Calculated properties

Within DFT-r2SCAN, 9R-BaGeO3 is found to have a lattice thermal conductivity in its best direction at 300 K by the Boltzmann equation in r2SCAN of 5.18 W/(m K).